Calculated properties

1. beta-WB [Cmcm]: LDA density of states within about 0.4 eV of the Fermi energy 0.383 states/eV per atom
2. tetragonal MgBa8 [I4/mmm], neutral V_Ba defect (next to 12 Ba and 2 Mg), calculated in a cell of 27 atoms: r²SCAN density of states within about 0.4 eV of the Fermi energy 1.432 states/eV per atom
3. MgY2Al [P4/mmm]: LDA density of states within about 0.4 eV of the Fermi energy 0.738 states/eV per atom
4. Hf3ZrRh2 [P4mm], Ti substituting for Hf (next to 5 Hf, 4 Rh and 4 Zr), 1 in 12: HSE density of states within about 0.4 eV of the Fermi energy 0.528 states/eV per atom
5. Hf2MnCo3 [R-3m], Ir substituting for Co, 1 in 12: GGA-PBEsol density of states within about 0.4 eV of the Fermi energy 1.107 states/eV per atom, DOS spin polarization near EF 1.42 %, M_tot per cell 10.15 Bohr magnetons, highest spin magnetic moment among all atomic sites 1.906 Bohr magnetons
6. rhombohedral CuGePSe [R3m], Bi_Se defect, site fraction 1/13: GGA-PBEsol density of states within about 0.4 eV of the Fermi energy 0.252 states/eV per atom
7. tetragonal Rh3Sc2Y [P4/mmm], neutral V_Rh defect (13-fold site), calculated in a cell of 24 atoms: vdW-DF-cx density of states within about 0.4 eV of the Fermi energy 0.536 states/eV per atom
8. tetragonal SnIn3Zn4Ba2 [P-4m2], Li_Zn defect (site 2 of 3), site fraction 1/16: GGA-PBEsol density of states within about 0.4 eV of the Fermi energy 0.430 states/eV per atom
9. La2Au4Ga3Si [P-4m2]: GGA-PBEsol density of states within about 0.4 eV of the Fermi energy 0.501 states/eV per atom
10. Sn3Ge3Si [P1], neutral Si vacancy (site 1 of 2), 42-atom cell: HSE density of states within about 0.4 eV of the Fermi energy 0.127 states/eV per atom
11. trigonal Al2MoTi3 [P-3m1]: HISS density of states within about 0.4 eV of the Fermi energy 0.289 states/eV per atom
12. trigonal Al4Ga2N5P [P3m1], neutral V_Al defect (site 3 of 4), calculated in a cell of 36 atoms: r²SCAN density of states within about 0.4 eV of the Fermi energy 0.157 states/eV per atom